DFT results

r2SCAN meta-GGA predicts that FeCu2 [I4/mmm] has a magnetization of 0.96 T and a spin polarization ratio at the Fermi level of -49 %.

r2SCAN meta-GGA predicts that Ac1 O1 Rh1 Sb1 [P4/nmm] has a magnetization of 0.039 T and a spin polarization ratio at the Fermi level of 22 %.

r²SCAN+U predicts that Br7 Pu2 Tl2 [Cmmm] has a magnetization of 0.32 T and a spin polarization ratio at the Fermi level of 100 %.

r²SCAN+U+rVV10 gives Cl6 Cu2 K2 Tl1 [C2/m] a magnetization of 0.037 T and a spin polarization ratio at the Fermi level of -100 %.

r2SCAN meta-GGA gives Co4 Ge3 La2 P1 [P4mm] a magnetization of 0.23 T and a spin polarization ratio at the Fermi level of 13 %.

r2SCAN meta-GGA predicts that Fe4 P12 Pa1 [Im-3] has a magnetization of 0.050 T.

r2SCAN meta-GGA predicts that half-Heusler MnPdSb has a magnetization of 0.82 T and a spin polarization ratio at the Fermi level of 37 %. Measurements on it find a saturation moment per atom of 1.32 μB (C1b).

r²SCAN+U predicts that O7 Pu2 Ra2 [Imma] has a magnetization of 0.36 T.